{"compound": "rhombohedral BaSe8Ti4", "space_group": "R-3m, No. 166", "method": "r²SCAN+rVV10", "magnetization [T]": 0.064, "spin polarization ratio at the Fermi level [%]": 80}
{"compound": "orthorhombic RhTa2V", "space_group": "Ama2, No. 40", "method": "r²SCAN", "number of electrons in occupied 5d states per Ta atom": 4.0, "E_F-referenced center of mass of the occupied Ta 5d partial DOS [eV]": -2.47, "number of electrons in occupied 3d states per V atom": 3.9, "E_F-referenced center of mass of the occupied V 3d partial DOS [eV]": -1.72, "number of electrons in occupied 4d states per Rh atom": 8.1, "E_F-referenced center of mass of the occupied Rh 4d partial DOS [eV]": -3.52}